Computed values

Q: What does r²SCAN + SOC + Boltzmann transport with a constant relaxation time give for Y3AlC3 in #51 (r2SCAN-optimized geometry with lattice parameters b < a < c) (remark: the same calculation in r2SCAN missed its lab check on Hall coefficients for a constant mean free path; without dispersion, so weakly bound layers or chains may lie too far apart; the mean Hall coefficient's sign depends on the scattering that is assumed; so anisotropic that a polycrystal's value can lie far from the mean)?
A: The low-field Hall coefficient R0 for H ∥ a at T = 295 K is 0.502 ×10⁻¹⁰ m³/C, the ordinary Hall coefficient for B ∥ b and ωcτ ≪ 1 at 295 K (RH < 0 for electrons) is -4.74 ×10⁻¹⁰ m³/C, the low-field ordinary RH (295 K, H ∥ c) is 0.021 ×10⁻¹⁰ m³/C and the orientation-averaged normal Hall coefficient at 295 K (low field, negative for n-type conduction) is -1.41 ×10⁻¹⁰ m³/C.

Task: estimate the r²SCAN + Boltzmann transport with electron-phonon scattering result for LaI2 in I4/mmm (remark: this method missed its lab check on Hall coefficients for a constant mean free path; without dispersion, so weakly bound layers or chains may lie too far apart; so anisotropic that a polycrystal's value can lie far from the mean; numerically unsure, as it hardly conducts in one direction).
Answer: low-field Hall coefficient R0 for H ∥ a at T = 295 K -13.8 ×10⁻¹⁰ m³/C, low-field ordinary RH (295 K, H ∥ c) 2.01 ×10⁻¹⁰ m³/C and orientation-averaged normal Hall coefficient at 295 K (low field, negative for n-type conduction) -8.51 ×10⁻¹⁰ m³/C

Task: estimate the r²SCAN + Boltzmann transport with a constant relaxation time result for HfCo2Si2 in #139 (crystal structure from r2SCAN) (remark: this method missed its lab check on Hall coefficients for a constant mean free path; a component's sign depends on the scattering that is assumed).
Answer: low-field Hall coefficient R0 for H ∥ a at T = 295 K 1.44 ×10⁻¹⁰ m³/C, low-field ordinary RH (295 K, H ∥ c) 1.52 ×10⁻¹⁰ m³/C and orientation-averaged normal Hall coefficient at 295 K (low field, negative for n-type conduction) 1.47 ×10⁻¹⁰ m³/C

Q: What does PBEsol + Boltzmann transport with a constant mean free path give for OsSi2 in #12 (r²SCAN geometry, b < c < a setting) (remark: the same calculation in r2SCAN missed its lab check; it has a gap, or nearly one, in some functional, so may be no metal; a component's sign depends on the scattering that is assumed; so anisotropic that a polycrystal's value can lie far from the mean)?
A: The orientation-averaged normal Hall coefficient at 295 K (low field, negative for n-type conduction) is -3.90 ×10⁻¹⁰ m³/C.

Q: What does r²SCAN + Boltzmann transport with a constant mean free path give for hexagonal Pd2As (crystal structure from r2SCAN) (remark: this method missed its lab check; the bands' parts of the mean Hall coefficient nearly cancel, so unequal scattering could change even its sign)?
A: The low-field Hall coefficient R0 for H ∥ a at T = 295 K is 0.139 ×10⁻¹⁰ m³/C, the low-field ordinary RH (295 K, H ∥ c) is 0.367 ×10⁻¹⁰ m³/C and the orientation-averaged normal Hall coefficient at 295 K (low field, negative for n-type conduction) is 0.215 ×10⁻¹⁰ m³/C.

Q: What does LAK + Boltzmann transport with a constant mean free path give for YNiGe in #62 (r2SCAN-optimized geometry with lattice parameters b < a < c) (remark: the same calculation in r2SCAN missed its lab check)?
A: The low-field Hall coefficient R0 for H ∥ a at T = 295 K is 4.49 ×10⁻¹⁰ m³/C, the ordinary Hall coefficient for B ∥ b and ωcτ ≪ 1 at 295 K (RH < 0 for electrons) is 0.083 ×10⁻¹⁰ m³/C, the low-field ordinary RH (295 K, H ∥ c) is 2.94 ×10⁻¹⁰ m³/C and the orientation-averaged normal Hall coefficient at 295 K (low field, negative for n-type conduction) is 2.51 ×10⁻¹⁰ m³/C.

Task: estimate the r²SCAN + SOC + Boltzmann transport with a constant relaxation time result for Hf2Pd2In in P4/mbm (r2SCAN structure) (remark: the same calculation in r2SCAN missed its lab check on Hall coefficients for a constant mean free path; so anisotropic that a polycrystal's value can lie far from the mean).
Answer: low-field Hall coefficient R0 for H ∥ a at T = 295 K 2.71 ×10⁻¹⁰ m³/C, low-field ordinary RH (295 K, H ∥ c) 9.33 ×10⁻¹⁰ m³/C and orientation-averaged normal Hall coefficient at 295 K (low field, negative for n-type conduction) 4.92 ×10⁻¹⁰ m³/C

Task: estimate the r²SCAN + Boltzmann transport with electron-phonon scattering result for beta1-Cu3Al in #225 (remark: this method missed its lab check on Hall coefficients for a constant mean free path; the lattice has imaginary phonons at 295 K in one or more functionals; the phonons aren't converged).
Answer: low-field ordinary Hall constant at 295 K (positive if hole-like) 0.317 ×10⁻¹⁰ m³/C and lattice-scattering-limited Hall mobility at 295 K 7.4 cm²/(V s)

Q: What does PBEsol + Boltzmann transport with a constant mean free path give for L12 NaPb3 (crystal structure from r2SCAN) (remark: the same calculation in r2SCAN missed its lab check)?
A: The low-field ordinary Hall constant at 295 K (positive if hole-like) is -0.837 ×10⁻¹⁰ m³/C.

Q: What does r²SCAN + SOC + Boltzmann transport with a constant relaxation time give for LuPtGe in #62 (r2SCAN-optimized geometry with lattice parameters b < a < c) (remark: the same calculation in r2SCAN missed its lab check on Hall coefficients for a constant mean free path; so anisotropic that a polycrystal's value can lie far from the mean)?
A: The low-field Hall coefficient R0 for H ∥ a at T = 295 K is 6.94 ×10⁻¹⁰ m³/C, the ordinary Hall coefficient for B ∥ b and ωcτ ≪ 1 at 295 K (RH < 0 for electrons) is 1.28 ×10⁻¹⁰ m³/C, the low-field ordinary RH (295 K, H ∥ c) is 3.45 ×10⁻¹⁰ m³/C and the orientation-averaged normal Hall coefficient at 295 K (low field, negative for n-type conduction) is 3.89 ×10⁻¹⁰ m³/C.

Task: estimate the r²SCAN + Boltzmann transport with a constant relaxation time result for BiPtSe in #198 (crystal structure from r2SCAN) (remark: this method missed its lab check on Hall coefficients for a constant mean free path; the mean Hall coefficient's sign depends on the scattering that is assumed).
Answer: low-field ordinary Hall constant at 295 K (positive if hole-like) -5.17 ×10⁻¹⁰ m³/C

Q: What does LAK + Boltzmann transport with a constant relaxation time give for hexagonal NbB2 (crystal structure from r2SCAN) (remark: the same calculation in r2SCAN missed its lab check on Hall coefficients for a constant mean free path)?
A: The low-field Hall coefficient R0 for H ∥ a at T = 295 K is -1.29 ×10⁻¹⁰ m³/C, the low-field ordinary RH (295 K, H ∥ c) is -0.834 ×10⁻¹⁰ m³/C and the orientation-averaged normal Hall coefficient at 295 K (low field, negative for n-type conduction) is -1.14 ×10⁻¹⁰ m³/C.

Task: estimate the r²SCAN + Boltzmann transport with a constant mean free path result for BaAu2 in #191 (crystal structure from r2SCAN) (remark: this method missed its lab check).
Answer: low-field Hall coefficient R0 for H ∥ a at T = 295 K -8.90 ×10⁻¹⁰ m³/C, low-field ordinary RH (295 K, H ∥ c) -4.61 ×10⁻¹⁰ m³/C and orientation-averaged normal Hall coefficient at 295 K (low field, negative for n-type conduction) -7.47 ×10⁻¹⁰ m³/C

Q: What does r²SCAN + SOC + Boltzmann transport with a constant mean free path give for Li2PdSb in #216 (crystal structure from r2SCAN) (remark: the same calculation in r2SCAN missed its lab check)?
A: The low-field ordinary Hall constant at 295 K (positive if hole-like) is 2.65 ×10⁻¹⁰ m³/C.

Q: What does HSE06 + Boltzmann transport with a constant relaxation time give for Li2PdGa in #216 (crystal structure from r2SCAN) (remark: the same calculation in r2SCAN missed its lab check on Hall coefficients for a constant mean free path; the mean Hall coefficient's sign depends on the scattering that is assumed)?
A: The low-field ordinary Hall constant at 295 K (positive if hole-like) is 0.508 ×10⁻¹⁰ m³/C.

Q: What does r²SCAN + SOC + Boltzmann transport with a constant relaxation time give for LaNi9Si2 in I41/amd (r2SCAN structure) (remark: the same calculation in r2SCAN missed its lab check on Hall coefficients for a constant mean free path; so anisotropic that a polycrystal's value can lie far from the mean)?
A: The low-field Hall coefficient R0 for H ∥ a at T = 295 K is 1.04 ×10⁻¹⁰ m³/C, the low-field ordinary RH (295 K, H ∥ c) is -3.40 ×10⁻¹⁰ m³/C and the orientation-averaged normal Hall coefficient at 295 K (low field, negative for n-type conduction) is -0.438 ×10⁻¹⁰ m³/C.

Task: estimate the r²SCAN + Boltzmann transport with a constant mean free path result for 1212-type TlSr2CaCu2O7 (crystal structure from r2SCAN) (remark: this method missed its lab check; a component's sign depends on the scattering that is assumed; so anisotropic that a polycrystal's value can lie far from the mean).
Answer: low-field Hall coefficient R0 for H ∥ a at T = 295 K -12.0 ×10⁻¹⁰ m³/C, low-field ordinary RH (295 K, H ∥ c) -0.672 ×10⁻¹⁰ m³/C and orientation-averaged normal Hall coefficient at 295 K (low field, negative for n-type conduction) -8.24 ×10⁻¹⁰ m³/C

Q: What does HSE06 + Boltzmann transport with a constant mean free path give for TaRuP in #62 (r2SCAN-optimized geometry with lattice parameters b < a < c) (remark: the same calculation in r2SCAN missed its lab check; a component's sign depends on the scattering that is assumed; so anisotropic that a polycrystal's value can lie far from the mean)?
A: The low-field Hall coefficient R0 for H ∥ a at T = 295 K is 8.79 ×10⁻¹⁰ m³/C, the ordinary Hall coefficient for B ∥ b and ωcτ ≪ 1 at 295 K (RH < 0 for electrons) is -2.57 ×10⁻¹⁰ m³/C, the low-field ordinary RH (295 K, H ∥ c) is -11.2 ×10⁻¹⁰ m³/C and the orientation-averaged normal Hall coefficient at 295 K (low field, negative for n-type conduction) is -1.67 ×10⁻¹⁰ m³/C.

Task: estimate the r²SCAN + SOC + Boltzmann transport with a constant relaxation time result for LuPtAs in #194 (crystal structure from r2SCAN) (remark: the same calculation in r2SCAN missed its lab check on Hall coefficients for a constant mean free path; so anisotropic that a polycrystal's value can lie far from the mean).
Answer: low-field Hall coefficient R0 for H ∥ a at T = 295 K -5.04 ×10⁻¹⁰ m³/C, low-field ordinary RH (295 K, H ∥ c) 20.6 ×10⁻¹⁰ m³/C and orientation-averaged normal Hall coefficient at 295 K (low field, negative for n-type conduction) 3.50 ×10⁻¹⁰ m³/C

Q: What does PBEsol + Boltzmann transport with a constant relaxation time give for SrNb4O6 in P4/mmm (r2SCAN structure) (remark: the same calculation in r2SCAN missed its lab check on Hall coefficients for a constant mean free path; the mean Hall coefficient's sign depends on the scattering that is assumed; so anisotropic that a polycrystal's value can lie far from the mean; numerically unsure, as it hardly conducts in one direction)?
A: The low-field Hall coefficient R0 for H ∥ a at T = 295 K is 1.71 ×10⁻¹⁰ m³/C, the low-field ordinary RH (295 K, H ∥ c) is -2.38 ×10⁻¹⁰ m³/C and the orientation-averaged normal Hall coefficient at 295 K (low field, negative for n-type conduction) is 0.349 ×10⁻¹⁰ m³/C.

Task: estimate the HSE06 + Boltzmann transport with a constant mean free path result for PdTl2 in I4/mcm (r2SCAN structure) (remark: the same calculation in r2SCAN missed its lab check; the mean Hall coefficient's sign depends on the scattering that is assumed).
Answer: low-field Hall coefficient R0 for H ∥ a at T = 295 K -1.22 ×10⁻¹⁰ m³/C, low-field ordinary RH (295 K, H ∥ c) -1.53 ×10⁻¹⁰ m³/C and orientation-averaged normal Hall coefficient at 295 K (low field, negative for n-type conduction) -1.32 ×10⁻¹⁰ m³/C

Q: What does HSE06 + Boltzmann transport with a constant relaxation time give for LiCaGe2 in Pnma (r2SCAN structure, axes b < a < c) (remark: the same calculation in r2SCAN missed its lab check on Hall coefficients for a constant mean free path; so anisotropic that a polycrystal's value can lie far from the mean)?
A: The low-field Hall coefficient R0 for H ∥ a at T = 295 K is 4.91 ×10⁻¹⁰ m³/C, the ordinary Hall coefficient for B ∥ b and ωcτ ≪ 1 at 295 K (RH < 0 for electrons) is 16.4 ×10⁻¹⁰ m³/C, the low-field ordinary RH (295 K, H ∥ c) is 5.59 ×10⁻¹⁰ m³/C and the orientation-averaged normal Hall coefficient at 295 K (low field, negative for n-type conduction) is 8.98 ×10⁻¹⁰ m³/C.

Task: estimate the PBEsol + Boltzmann transport with a constant relaxation time result for YNiAl in #189 (crystal structure from r2SCAN) (remark: the same calculation in r2SCAN missed its lab check on Hall coefficients for a constant mean free path; a component's sign depends on the scattering that is assumed; so anisotropic that a polycrystal's value can lie far from the mean).
Answer: low-field Hall coefficient R0 for H ∥ a at T = 295 K 2.27 ×10⁻¹⁰ m³/C, low-field ordinary RH (295 K, H ∥ c) 1.41 ×10⁻¹⁰ m³/C and orientation-averaged normal Hall coefficient at 295 K (low field, negative for n-type conduction) 1.98 ×10⁻¹⁰ m³/C

Task: estimate the HSE06 + Boltzmann transport with a constant relaxation time result for NiH in Fm-3m (r2SCAN structure) (remark: the same calculation in r2SCAN missed its lab check on Hall coefficients for a constant mean free path).
Answer: low-field ordinary Hall constant at 295 K (positive if hole-like) -0.603 ×10⁻¹⁰ m³/C

Task: estimate the r²SCAN + SOC + Boltzmann transport with a constant mean free path result for Ba5Ga5Sn in P-6m2 (r2SCAN structure) (remark: the same calculation in r2SCAN missed its lab check; may not be converged).
Answer: low-field Hall coefficient R0 for H ∥ a at T = 295 K 14.9 ×10⁻¹⁰ m³/C, low-field ordinary RH (295 K, H ∥ c) -3.94 ×10⁻¹⁰ m³/C and orientation-averaged normal Hall coefficient at 295 K (low field, negative for n-type conduction) 8.61 ×10⁻¹⁰ m³/C

Task: estimate the HSE06 + Boltzmann transport with a constant mean free path result for A15 Nb3Os in Pm-3n (r2SCAN structure) (remark: the same calculation in r2SCAN missed its lab check).
Answer: low-field ordinary Hall constant at 295 K (positive if hole-like) 0.177 ×10⁻¹⁰ m³/C

Task: estimate the r²SCAN + Boltzmann transport with a constant mean free path result for CaNiGeH in #129 (crystal structure from r2SCAN) (remark: this method missed its lab check; so anisotropic that a polycrystal's value can lie far from the mean).
Answer: low-field Hall coefficient R0 for H ∥ a at T = 295 K 5.34 ×10⁻¹⁰ m³/C, low-field ordinary RH (295 K, H ∥ c) -0.806 ×10⁻¹⁰ m³/C and orientation-averaged normal Hall coefficient at 295 K (low field, negative for n-type conduction) 3.29 ×10⁻¹⁰ m³/C

Task: estimate the LAK + Boltzmann transport with a constant mean free path result for Pd2Si in P-62m (r2SCAN structure) (remark: the same calculation in r2SCAN missed its lab check; the mean Hall coefficient's sign depends on the scattering that is assumed).
Answer: low-field Hall coefficient R0 for H ∥ a at T = 295 K 5.69 ×10⁻¹⁰ m³/C, low-field ordinary RH (295 K, H ∥ c) -4.85 ×10⁻¹⁰ m³/C and orientation-averaged normal Hall coefficient at 295 K (low field, negative for n-type conduction) 2.18 ×10⁻¹⁰ m³/C

Task: estimate the LAK + Boltzmann transport with a constant mean free path result for PbNb3S6 in #193 (crystal structure from r2SCAN) (remark: the same calculation in r2SCAN missed its lab check; so anisotropic that a polycrystal's value can lie far from the mean; numerically unsure, as it hardly conducts in one direction).
Answer: low-field Hall coefficient R0 for H ∥ a at T = 295 K 8.35 ×10⁻¹⁰ m³/C, low-field ordinary RH (295 K, H ∥ c) 16.5 ×10⁻¹⁰ m³/C and orientation-averaged normal Hall coefficient at 295 K (low field, negative for n-type conduction) 11.1 ×10⁻¹⁰ m³/C

Task: estimate the LAK + Boltzmann transport with a constant mean free path result for ZrAl3-type Pd3Tl in I4/mmm (r2SCAN structure) (remark: the same calculation in r2SCAN missed its lab check).
Answer: low-field Hall coefficient R0 for H ∥ a at T = 295 K 15.9 ×10⁻¹⁰ m³/C, low-field ordinary RH (295 K, H ∥ c) 2.13 ×10⁻¹⁰ m³/C and orientation-averaged normal Hall coefficient at 295 K (low field, negative for n-type conduction) 11.3 ×10⁻¹⁰ m³/C

Q: What does LAK + Boltzmann transport with a constant relaxation time give for NbRh in #51 (r²SCAN geometry, b < c < a setting) (remark: the same calculation in r2SCAN missed its lab check on Hall coefficients for a constant mean free path)?
A: The low-field Hall coefficient R0 for H ∥ a at T = 295 K is 0.929 ×10⁻¹⁰ m³/C, the ordinary Hall coefficient for B ∥ b and ωcτ ≪ 1 at 295 K (RH < 0 for electrons) is 2.02 ×10⁻¹⁰ m³/C, the low-field ordinary RH (295 K, H ∥ c) is 1.52 ×10⁻¹⁰ m³/C and the orientation-averaged normal Hall coefficient at 295 K (low field, negative for n-type conduction) is 1.49 ×10⁻¹⁰ m³/C.

Task: estimate the HSE06 + Boltzmann transport with a constant mean free path result for La2Ru3Ge5 in #72 (after r2SCAN structural relaxation, unit cell with c < a < b) (remark: the same calculation in r2SCAN missed its lab check; so anisotropic that a polycrystal's value can lie far from the mean).
Answer: low-field Hall coefficient R0 for H ∥ a at T = 295 K 1.11 ×10⁻¹⁰ m³/C, ordinary Hall coefficient for B ∥ b and ωcτ ≪ 1 at 295 K (RH < 0 for electrons) 61.9 ×10⁻¹⁰ m³/C, low-field ordinary RH (295 K, H ∥ c) -35.1 ×10⁻¹⁰ m³/C and orientation-averaged normal Hall coefficient at 295 K (low field, negative for n-type conduction) 9.30 ×10⁻¹⁰ m³/C